Task: estimate the PET-MAD, harmonic, on a structure that the potential relaxed and DFT didn't result for monoclinic lutetium nickel oxide Lu2NiO5 (C2/m, monoclinic).
Answer: lowest zone-center optical phonon frequency (MLIP, imaginary shown as negative) 107 cm^-1, ML-potential frequency of the top Gamma-point phonon excluding the LO shift 634 cm^-1, lowest phonon frequency at cell-doubling wavevectors from a machine-learning potential (negative if imaginary) 59 cm^-1, largest imaginary phonon frequency from a machine-learning potential (given as negative, 0 if none) 0 cm^-1, MLIP maximum phonon frequency 656 cm^-1 and average vibrational frequency calculated with a machine-learned force field 358 cm^-1

Q: What does r²SCAN give for Co4GeSi3 (R3)?
A: The compression modulus is 228 GPa.

Q: What does r2SCAN+rVV10 give for monoclinic YBi2SbTe6 (Pm, monoclinic)?
A: The net magnetic moment μ is 0.0 μB per atom.

Task: estimate the r2SCAN+rVV10 result for monoclinic TbInSiO5 (P2_1/c, monoclinic).
Answer: E_form -3.0 eV/atom

Q: What does r2SCAN+DMFT at 600 K with a fixed double counting give for tetragonal iron sulfide FeS2 (I-42d, tetragonal) (double counting: fixed, bands: r2scan, kelvin: 600)?
A: The relative DMFT spectral weight of the magnetic ions at the poorer gap edge (taken as 0 for no gap or a gap set by a wide band) is 0.00 %.

Q: What does r2SCAN+DMFT at 600 K with a fixed double counting, paramagnetic give for tetragonal barium iron ruthenium germanide BaFeRuGe2 (I-4m2, tetragonal) (double counting: fixed, bands: r2scan, kelvin: 600)?
A: The DMFT spectral gap in the paramagnetic state is 0.0 eV and the maximum single-axis long-lived local moment of the paramagnetic phase from DMFT is 1.80 Bohr magnetons.

Task: estimate the r²SCAN result for a (1 1 0) slab of cubic barium beryllium silicide Ba4Be3Si20 (Pm-3n, cubic).
Answer: surface energy per unit area 1.0 J/m²

Task: estimate the r²SCAN result for a (1 1 0) slab of cubic intermetallic Co3Zn (Fm-3m, cubic).
Answer: surface energy per unit area 2.0 J/m²